Computed values

| Compound | Space group | Functional | Result |
|---|---|---|---|
| La2AuAl3 | P63/mmc | r2SCAN meta-GGA | C11 146 GPa; C12 45.7 GPa; C13 52.1 GPa; C33 131 GPa; C44 44.0 GPa |
| Fe4Pd5Pt4 | I4/m | r2SCAN meta-GGA | C16 -16.0 GPa |
| Sr2Ta2O7 | Cmcm | r2SCAN meta-GGA | C11 362 GPa; C12 76.2 GPa; C13 112 GPa; C22 190 GPa; C23 68.0 GPa; C33 261 GPa |
| Ni9Ge2S2 | I-4m2 | r2SCAN meta-GGA | C11 264 GPa; C12 131 GPa; C13 138 GPa; C33 248 GPa; C44 77.5 GPa; C66 76.4 GPa |